When Co₂NbN₂ (#12) is calculated with r²SCAN+rVV10, the formation energy per atom is -0.3 eV atom⁻¹.
When chalcopyrite ZnSiN₂ is calculated with r2SCAN, the formation energy per atom is -1.0 eV atom⁻¹.
We ran r2SCAN on FeSn2Sb (I41/acd) and found that its formation energy per atom is 0.2 eV atom⁻¹.
We ran r2SCAN on KCuMoO₄(OH) (#62) and found that its formation energy per atom is -1.7 eV atom⁻¹.
When ScGaO (#14) is calculated with r2SCAN, the formation energy per atom is -2.3 eV atom⁻¹.
We ran r2SCAN on PbY₂ZrO₆ (#5) and found that its formation energy per atom is -3.2 eV atom⁻¹.
We ran r2SCAN on La4Zn5P (P-3m1) and found that its formation energy per atom is -0.5 eV atom⁻¹.
We ran r²SCAN+U on Na₂AgCr₂O₈ (#14) and found that its formation energy per atom is -1.6 eV atom⁻¹.
When AcFe₂Ge₂ (#12) is calculated with r2SCAN, the formation energy per atom is -0.3 eV atom⁻¹.
We ran r²SCAN+rVV10 on Ni₃SnTe₄ (#160) and found that its formation energy per atom is -0.3 eV atom⁻¹.
When NbVMoAu (#129) is calculated with PBEsol, the formation energy per atom is 0.0 eV atom⁻¹.
We ran r2SCAN on Ba₂Ca₃O₅ (#143) and found that its formation energy per atom is -3.0 eV atom⁻¹.
We ran r2SCAN on ReMn₃Al₂Ge₂ (#115) and found that its formation energy per atom is -0.1 eV atom⁻¹.
We ran r2SCAN on NaInO₂ (#166) and found that its formation energy per atom is -1.9 eV atom⁻¹.
When Ni₂Rh₂O₅ (#147) is calculated with r²SCAN+U, the formation energy per atom is -1.0 eV atom⁻¹.
We ran r2SCAN on CaY₄Co₄RuC₅ (#84) and found that its formation energy per atom is -0.3 eV atom⁻¹.
We ran r²SCAN+U on Fe₃TcO₆ (#155) and found that its formation energy per atom is -1.7 eV atom⁻¹.
We ran r²SCAN+rVV10 on NiBTe₃ (#58) and found that its formation energy per atom is 0.1 eV atom⁻¹.
When Co₂Zr₂TaN₅ (#12) is calculated with r2SCAN, the formation energy per atom is -1.1 eV atom⁻¹.
When MgCuZn₃ (#143) is calculated with r2SCAN, the formation energy per atom is -0.1 eV atom⁻¹.
When Cu2FeAlO5 (P-1) is calculated with r²SCAN+U, the formation energy per atom is -1.7 eV atom⁻¹.
We ran r²SCAN+U on NiPdO₃ (#148) and found that its formation energy per atom is -0.9 eV atom⁻¹.
When LaGe3N5 (P21/c) is calculated with r2SCAN, the formation energy per atom is -0.6 eV atom⁻¹.
We ran r2SCAN on W₃Ni (#11) and found that its formation energy per atom is 0.0 eV atom⁻¹.